DFT results

compound & symmetry & experiment & functional & result \\
\hline
orthorhombic titanium orthosilicate (TiSiO$_{4}$) & Cmmm & - & SevenNet-l3i5 (machine-learned potential) & wavenumber of the lowest-lying optical phonon at the Brillouin zone centre (negative if imaginary) 143.5 cm-1 \\
orthorhombic Ca$_{2}$OBr$_{2}$ & Cmmm & - & DFT (PBE) & ΔH$_{f}$ -2.25 eV atom⁻¹ \\
cubic cadmium indium sulfide (CdIn$_{2}$S$_{4}$) & Fd$\bar{3}$m & C11 121.5 GPa (spinel, 300 K, Brillouin scattering), C12 24.6 GPa (spinel, 300 K, Brillouin scattering), C44 25.7 GPa (spinel, 300 K, Brillouin scattering) & PET-OMat-S (machine-learned potential) & polycrystalline shear modulus in the Voigt-Reuss-Hill approximation 21.69 GPa; Hill-averaged Young's modulus 58.38 GPa; C$_{11}$ 78.03 GPa; C$_{12}$ 55.69 GPa; C$_{44}$ 33.75 GPa; polycrystalline Poisson's ratio ν (Hill average) 0.346 \\
tetragonal Ag$_{2}$InAsO$_{4}$ & I$\bar{4}$2m & - & DFT (PBE) & calculated bandgap energy 1.46 eV \\